Calculated properties

## anatase TiO2 (I41/amd), Mn on Ti's site, charge +1, spin 2, about Cs symmetry, nucleus: O with 1 Mn at 1.88 Å and 2 Ti at 1.95 Å, 1.88 Å from the atom with the most spin
hybrid DFT (HSE06) results
remark: a lower, rearranged state exists; a state with opposed spins is lower; the ground state is unsure
¹⁷O hyperfine coupling (Axx + Ayy + Azz)/3: 0.10 MHz
axial component of the ¹⁷O hyperfine tensor, (A∥ − A_iso)/2: 2.64 MHz
¹⁷O nuclear quadrupole coupling e²Qq/h: 3.28 MHz
η_EFG: 0.78
N↑ − N↓ in the atom's Voronoi cell: 0.001 electrons
integrated p spin density inside the atomic PAW sphere: -0.007 electrons

## cubic tantalum(III) nitride (Fm-3m), isolated 1.32 nm thick (100) slab, 6 atomic layers
PBEsol on rescaled r2SCAN geometries results
remark: not checked against measurements
formation energy per atom relative to the parent bulk crystal at 0 K: 0.103 eV atom⁻¹
effective surface energy γ_eff at 0 K (excess energy per nominal area): 1.03 J m-2

## beta-Ga2O3 (C2/m), Bi on Ga's site, on the Ga site with 6 O neighbours at a mean 2.00 Å, net spin 0 μB at charge +2 and 1 μB at charge +1
DD-r2SCAN results
remark: the host also self-traps holes; such values missed their lab check
vertical transition energy for radiative hole capture, initial charge state +1: 1.44 eV
optical ionization energy (vertical) for hole detrapping from charge +2: 4.08 eV

## Si vacancy near the SiO2/4H-SiC(11-20) interface, 0.7 Å into the 4H-SiC from interface 1, at a site bonded to 3 C + 1 O
hybrid DFT (HSE06) results
remark: one site in one model
total spin magnetisation in charge state -4: 0.00 μB
shortest O–C separation across the vacancy, charge state -4: 2.80 Å

## β-Si3N4(0001) surface with 6.0 NH2 and 6.0 NH groups per nm², surface N atom (bonded to H and Si, and to Zr of the adsorbate; accepting an H bond from N; 0.1 Å above the adsorbate-free surface's top heavy atom) beside the adsorbed product of the step N-Zr(NEtMe)3* + NH3 → N-Zr(NH2)(NEtMe)2* + HNEtMe (earlier: Zr(NEtMe)4 binds at N-H and loses NEtMe as HNEtMe), coverage 0.67 per nm²
r2SCAN ΔSCF on r2SCAN+rVV10 geometries results
remark: its lab check passed, but had no case like this; the product may have lower forms
binding energy Eb of the nitrogen 1s level with respect to the vacuum level of the surface without adsorbates (calibrated to one measured line): 400.16 eV
EB(N 1s) − EB(substrate N 1s): -0.26 eV
ΔBE_initial(N 1s) vs. substrate peak: -0.27 eV
relaxation contribution to the N 1s chemical shift with respect to the substrate peak: 0.01 eV

## hexagonal tantalum disilicide (P6_222), H interstitial migration, no tunneling, in the slowest direction, within the (001) plane
r2SCAN + harmonic transition-state theory results
remark: not checked against measurements
log10 of the diffusion coefficient in m²/s at 100 °C: -12.9
log10 of the diffusion coefficient in m²/s at 400 °C: -10.0
log10 of the diffusion coefficient in m²/s at 800 °C: -8.7
diffusion activation energy Q (from the slope of the Arrhenius plot at 400 °C): 0.47 eV
log₁₀ of the diffusivity prefactor in m²/s at 400 °C: -6.5

## (101) surface of α-cristobalite SiO2 with 4.9 chlorine atoms per square nanometer, etch step (*O)3SiCl + HF(g) + H2O(g) → (*O)2SiClF + *OH + H2O(g) (HF breaking the Si-O back bond, with H2O as the proton's relay), 1.63 nm² cell
HSE06-D3(BJ)//r2SCAN+rVV10 with a CCSD(T) cluster correction results
remark: not checked against measurements
E(slab with both reactants co-adsorbed) − E(slab) − ΣE(isolated molecules): -0.65 eV
net energy change from isolated reactants to isolated products: 0.66 eV

## amorphous In-Ga-Zn-O (In:Ga:Zn = 5:1:6), Zn atom (bonded to 4 O at 1.92 to 2.15 Å), defect-free, quenched sample 7
HSE06 on r2SCAN geometries results
remark: such values missed their lab check; a learned potential made the glass
nuclear quadrupole coupling constant C_Q of ⁶⁷Zn: -24.0 MHz

## Ge(111):Cl with one Cl on every top-layer Ge atom, plus 6.4 adsorbed Cl per nm², 1.25 nm² cell
rev-vdW-DF2//r2SCAN+rVV10 results
remark: a rebuilt layer, which a real surface needn't reach; r2SCAN+rVV10 missed its lab check on level shifts
modification-induced vacuum level shift, measured against the potential deep inside the slab: -0.02 eV

## gaseous GeMe3(SMe), name: (methanethiolato)trimethylgermane
G0W0@ωB97X-D3(BJ)//ωB97X-D3(BJ) results
vertical ionization energy from occupied level 1 (counted from the HOMO, degenerate levels as one): 8.7 eV
vertical ionization energy from occupied level 2 (counted from the HOMO, degenerate levels as one): 10.1 eV
vertical ionization energy from occupied level 3 (counted from the HOMO, degenerate levels as one): 10.8 eV
vertical ionization energy from occupied level 4 (counted from the HOMO, degenerate levels as one): 12.4 eV
vertical ionization energy from occupied level 5 (counted from the HOMO, degenerate levels as one): 13.9 eV
vertical ionization energy from occupied level 6 (counted from the HOMO, degenerate levels as one): 14.4 eV

## missing O atom with S added, near the boundary of amorphous Al2O3 on amorphous InGaZnO4, 0.4 Å into the amorphous Al2O3 from interface 2
TASK results
remark: one site in one model; shallow levels aren't counted; the defect moves or rebonds away from this site; includes a wider rearrangement of the stack; a more oxidized form may be more stable; a charge that is stable in HSE06 wasn't tried in r2SCAN; its depth differs with its charge
stable defect charge at EF − EV = 0, with EV that of a-InGaZnO4: 6 e

## orthorhombic Pd2In (Pnma), (110) top surface, current along [1-10], single crystal with fully diffuse surfaces
r2SCAN + a Boltzmann size-effect model results
remark: not checked against measurements; its bulk resistivity comes from a calculation that missed its lab check
film resistivity ρ at t = 5 nm, T = 295 K: 35.3 uOhm cm
film resistivity ρ at t = 10 nm, T = 295 K: 27.3 uOhm cm
film resistivity ρ at t = 20 nm, T = 295 K: 22.8 uOhm cm

## amorphous gallium zinc oxide with an atomic Ga:Zn ratio of 1:2, Zn atom (neighbours O at 1.92, 1.95 and 2.04 Å; nearest metal Zn at 2.66 Å; 1.81 Å from the defect) with the most spin in its sphere at an O vacancy holding one H (charge 0; as H on metal; the missing O was bonded to 4 Zn; nearest metals Zn at 1.5 Å, Zn at 1.6 Å, Zn at 1.8 Å, Zn at 2.4 Å and Zn at 3.5 Å)
DFT (r2SCAN) results
remark: not checked against measurements; a learned potential made the glass; the isotropic part lacks core polarization; this form is never the stable one in HSE06
a_iso(⁶⁷Zn): 368 MHz
principal ⁶⁷Zn HFCC (smallest in magnitude): 354 MHz
⁶⁷Zn hyperfine coupling Ayy (intermediate-magnitude principal value): 358 MHz
⁶⁷Zn HFC tensor principal value of greatest magnitude: 391 MHz

## shorted FeCAP made of (001)-oriented Pca21 Hf0.5Zr0.5O2 and (111)-oriented, titanium-terminated TiN electrodes, 8 cation planes thick, ordered alloy, rock-salt TiN strained to fit the film, abrupt single-domain model, polarization counted from cubic fluorite, with Mo in place of the metal of the electrode's first plane at its top interface, polarized toward the top interface, planes counted from the interface that the polarization points away from
r2SCAN+rVV10 results
remark: not checked against measurements
DOS at the Fermi level in cation layer 7: 0.0040 per eV per cation
DOS at the Fermi level in cation layer 8: 0.078 per eV per cation

## first transition state in the aqueous cleavage of the Si-H bond of Si(SiH3)2F-H (a cluster model of silicon) by water (helped by NH3), 3 further explicit waters, etchant at 1 mol/L, associative path; at this point: Si-O forms and H transfer
B3LYP-D4/C-PCM results
length of the Si–H bond to the leaving group: 1.485 Å
unsigned wavenumber of the imaginary mode: 793 cm^-1
d(Si–O) of the forming bond: 2.005 Å
angle between the forming bond and the leaving-group bond: 85 °

## rutile GeO2 (P42/mnm), Mn on Ge's site, net spin 3 μB at charge 0 and 4 μB at charge -1
hybrid DFT (HSE06) results
remark: a lower electronic state was found; such values missed their lab check
full width at half maximum of the emission band at 0 K for hole capture at charge -1: 0.65 eV

## C on N's site with added H near the interface of Si3N4 on the polar faces of GaN, 1.4 Å into the GaN from interface 1, the Ga face, (0001), of GaN against Si3N4
DFT (r2SCAN) results
remark: one site in one model; its depth differs with its charge; not checked against measurements
energy released on binding a free H atom, with the defect in charge state 0 both before and after: 4.21 eV
binding energy of H in the p-type limit (EF at the GaN VBM, free-atom reference, positive if bound): 4.21 eV
H binding energy Eb (free-atom reference, positive if bound, EF at GaN midgap): 3.66 eV
binding energy with respect to free atomic hydrogen for a Fermi level at the GaN conduction-band edge (positive means favourable): 2.48 eV

## amorphous In-Ga-Zn-O (In:Ga:Zn = 3:1:2), O atom (of a hydroxyl; neighbours In at 2.08 Å (which has 6 O), In at 2.13 Å (6 O), Zn at 2.15 Å (5 O); H at 1.005 Å; 1.01 Å from the defect) at interstitial H (charge +1; as a hydroxyl; nearest metals In at 2.5 Å, Ga at 2.5 Å, In at 2.6 Å, In at 2.7 Å and Zn at 2.8 Å)
LAK with a full core hole on r2SCAN geometries results
remark: such values missed their lab check; a learned potential made the glass
O K-edge absorption onset shift relative to the same atom without the defect: 2.21 eV
O K-edge XAS centroid shift vs. the same atom in the defect-free structure: 1.20 eV

## bare Cu2O(111), reaction AlMe3 → AlMe2* + Me* (dissociative adsorption), 1.24 nm² cell
r2SCAN+rVV10 results
remark: the reference surface relaxed to a lower form
ε_HOMO of the starting slab relative to the vacuum level: -5.06 eV
pre-reaction slab LUMO (vs. vacuum): -4.20 eV
outward dipole moment change of the cell, from the pre-step surface to the adsorbed products: 0.02 e Å

## bare Mo(110), surface Mo atom (bonded to 10 Mo, and to Cl of the adsorbate; level with the adsorbate-free surface's top heavy atom; one of 3 alike) beside reacted SiH3Cl (split into SiH2 (on Mo), H (on Mo) and Cl (on Mo)), coverage 0.89 per nm²
r2SCAN on r2SCAN+rVV10 geometries results
remark: other products may be lower
ground-state Bader charge of Mo: 0.10 e
QTAIM charge of Mo in the presence of the core hole, including the hole's charge: -0.32 e

## the first transition state in the aqueous cleavage of the Zn-S bond of Zn(OH)(H2O)2-SH (a cluster model of ZnS) by H3PO4, 3 further explicit waters, etchant at 1 mol/L, a path on which the metal first binds the new group; at this point: Zn-O forms
B3LYP-D4/C-PCM results
length of the Zn–S bond to the leaving group: 2.276 Å
unsigned wavenumber of the imaginary mode: 92 cm^-1
d(Zn–O) of the forming bond: 2.532 Å
angle between the forming bond and the leaving-group bond: 90 °

## amorphous indium zinc oxide with an atomic In:Zn ratio of 1:5, Zn atom (bonded to 4 O; 3.07 Å from the defect) at interstitial H (charge +1; as a hydroxyl; nearest metals Zn at 2.3 Å, Zn at 2.4 Å, Zn at 2.5 Å, Zn at 2.6 Å and Zn at 3.1 Å)
HSE06 on r2SCAN geometries results
remark: such values missed their lab check; a learned potential made the glass
nuclear quadrupole coupling constant C_Q of ⁶⁷Zn: 10.1 MHz

## bare Ir(111), C atom (in C7H9; bonded to 3 H and C) of the adsorbed product of the step Ru(EtCp)2 → Ru(EtCp)* + EtCp*, coverage 0.98 per nm²
RPBE ΔSCF on r2SCAN+rVV10 geometries results
remark: not checked against measurements; the product may have lower forms
core-level C 1s binding-energy shift (relative to C bonded to 3 H and C in gaseous Ru(EtCp)2, after adding the adsorbate-free surface's work function): -0.44 eV

## bond-breaking step HCOOH* → HCO* + OH* on Rh(211) with a pre-adsorbed (EtCp) layer of 1.7 nm⁻², 1.78 nm² cell
rev-vdW-DF2 results
remark: this method missed its lab check on clean surfaces' barriers
activation energy from the adsorbed reactant: 0.58 eV
Ea,rev (from separately adsorbed products): 1.14 eV

## Zr substituting for Ta in amorphous Ni50Ta50, mean over sites
RPBE on r2SCAN geometries results
remark: not checked against measurements; a learned potential made the glass; only 2 sites gave a value
E_sub (vs. bulk Zr and bulk Ta): 0.15 eV

## amorphous gallium zinc oxide with an atomic Ga:Zn ratio of 2:1, O atom (bonded to 1 Ga and 2 Zn; 2.10 Å from the defect) at interstitial H (charge -1; as a hydroxyl; nearest metals Zn at 2.3 Å, Ga at 2.5 Å, Ga at 3.1 Å, Zn at 3.4 Å and Ga at 3.4 Å)
DFT (r2SCAN) results
remark: such values missed their lab check; a learned potential made the glass; metals trap two of the electrons; the sign means little, as η is near 1
¹⁷O C_Q: 4.04 MHz
quadrupolar asymmetry: 0.91

## hydroxylated wurtzite ZnO(0001), OH_br density = 5.6 nm⁻² (br = bridging), reaction O-SnCl3* + H2O → O-SnCl2(OH)* + HCl (co-reactant's ligand exchange; following O-H* + SnCl4 → O-SnCl3* + HCl; the grafted Sn is bonded to one O and one OH of the surface), 1.08 nm² cell
RPBE//r2SCAN+rVV10 results
remark: not checked against measurements; the polar slab has an unscreened field
adsorption energy of the reactant before it reacts (negative values mean binding): -0.80 eV
E(separated products) − E(separated reactants): 0.49 eV
energy of reaction from isolated reactants to isolated products, at the best site identified: 0.05 eV
reaction energy ΔE, separated reactants → adsorbed products (before desorption): 0.23 eV
product desorption energy: 0.26 eV

## vacuum-separated ZrO2 (111) slab containing 5 cation planes and constructed from the non-centrosymmetric orthorhombic structure (space group Pca2_1), polar axis c, with 1 HCl taken up on each face per 46 Å² cell
r2SCAN+rVV10 results
remark: not checked against measurements; it may have no barrier to the lower form; sensitive to the arrangement of H; only metastable
difference in vacuum energy level, positively poled face minus negatively poled face: -1.35 eV
IE shift vs. bare film (from bulk Ev, avg. of both faces): 0.77 eV

## Ag self-diffusion in bulk fcc Ag
RPBE results
remark: the same calculation in r2SCAN missed its lab check
activation energy for diffusion (including any defect formation energy): 1.18 eV

## HF2⁻ attack on Si(SiH3)3-H (a cluster representing silicon) with Si–H cleavage in water, 4 further explicit waters, etchant at 1 mol/L, an alternative to the lowest path found, direct path with no adduct
PBE0-D3(BJ)/SMD//B3LYP-D4 results
remark: this method missed its lab check
largest free energy barrier at 25 °C measured from the reactants or any preceding minimum: 92.2 kJ mol⁻¹

## thermal ALD of MoSi2 on Si-terminated hexagonal MoSi2(10-11) from MoCl4, then SiH4, doses: 10 Pa for 2 s then 100 Pa for 10 s, with 5 s purges
a mean-field microkinetic model on r2SCAN+rVV10//rev-vdW-DF2 (worse than guessing on published processes) results
remark: this model missed its lab check; some by-products' volatility is assumed; saturation is unsure, as dense layers rebuild the surface; self-limited growth
net growth per cycle (GPC) of Mo at 300 °C: 5.4 atoms/nm²
net growth per cycle (GPC) of Si at 300 °C: 11 atoms/nm²

## SrO-terminated tetragonal SrTiO3(001), hydroxylated with 3.3 two-Sr-bridging OH and 3.3 lattice OH per nm², with BCl3 adsorbed, coverage 0.83 per nm², intact
r2SCAN+rVV10 results
remark: the real surface's reconstruction is left out; the surface is metastable, as it has a lower form; at best metastable, as a reacted form is lower in r2SCAN+rVV10; a bond of the surface opens
E_def,surf: 1.38 eV
adsorbate distortion energy: 2.78 eV
ΔE_int of the deformed adsorbate and slab: -7.47 eV
nonlocal vdW term of the adsorption energy: -0.40 eV
zero-point vibrational energy difference upon adsorption: 0.03 eV
top harmonic vibrational wavenumber of the adsorbate: 1177 cm^-1